{"compound": "HfSi2", "space_group": "Cmcm", "system": "C49 structure, axes c < a < b, in shear on (100) along [001], other stresses relaxed", "method": "r2SCAN", "remark": "past the first instability in r2SCAN", "Si–Si distance for the most elongated Si–Si neighbor pair under 14% shear strain [angstrom]": 2.807, "Si–Si distance for the most elongated Si–Si neighbor pair under 17.5% shear strain [angstrom]": 2.881, "Si–Si distance for the most elongated Si–Si neighbor pair under 21% shear strain [angstrom]": 2.959, "Si–Si distance for the most elongated Si–Si neighbor pair under 24.5% shear strain [angstrom]": 3.039, "Si–Si distance for the most elongated Si–Si neighbor pair under 28% shear strain [angstrom]": 3.124}